DFT results

With DFT (PBEsol), we obtain for the Ti-Nb-Co compound Ti2NbCo3 (space group Amm2) (under 10 GPa pressure) a total magnetic moment per atom of 0.36 μB per atom.
With PET-OMAD-S (machine-learned potential), we obtain for Hf2InN (space group R3m) an elastic stiffness coefficient c44 of 72.01 GPa, a polycrystalline Poisson's ratio ν (Hill average) of 0.281, a longitudinal sound speed in the polycrystalline material of 4.381 km s⁻¹, a transverse sound velocity vt of the polycrystalline aggregate of 2.419 km s⁻¹ and a Debye temperature from elastic constants of 315.5 K.
Calculations on Ta2WS4Se2 (space group P3m1) with r2SCAN+rVV10 yield a density of states within about 0.2 eV of the Fermi energy of 0.569 states/eV per atom.
Calculations on Ti2AlC MAX phase (space group P63/mmc) (-2% uniaxial strain along [1-100]) with DFT-LDA yield a volume of 13.1 A^3/atom.
With PET-OMAD-S+D3(BJ) (machine-learned potential), we obtain for Ca2PbCl6 (calcium lead chloride) (space group P-31c) an enthalpy of formation of -2.09 eV/atom.
Calculations on AgKIn2O2 (space group Cm) with r2SCAN meta-GGA yield a mean distance between the silver site and the 3 closest atoms of 2.840 angstrom.
Calculations on Cu6SnMoS8 (copper tin molybdenum sulfide) (space group F-43m) (under 2 GPa pressure) with r2SCAN meta-GGA yield a directionally averaged hole effective mass (harmonic mean) of 0.511 m0.
Calculations on Cs3InF6 (cesium indium fluoride) (space group I4/mmm) with r2SCAN meta-GGA (remark: doubtful: two programs disagree under PBEsol) yield an optical constant n at 193 nm of 1.733.